When BaSn3Zn in I4mm is calculated with the Boltzmann equation for a metal (on r2SCAN's electron-phonon coupling, with PBEsol's spin-orbit correction), the mean free path of electrons at 300 K in r2SCAN, with any correction for spin-orbit coupling is 7.2 nm, the phonon-limited resistivity at 300 K is 23.21 μΩ cm, the resistivity at 300 K of a square wire 8 nm wide in r2SCAN, with any correction for spin-orbit coupling is 26.5 μΩ cm, the Drude lifetime of the electrons at 300 K in r2SCAN, with any correction for spin-orbit coupling is 6.7 fs, the ratio of the highest to the lowest resistivity by direction in r2SCAN, with any correction for spin-orbit coupling is 9.94 and the phonon-limited resistivity at 300 K along the best direction in r2SCAN, with any correction for spin-orbit coupling is 16.25 μΩ cm.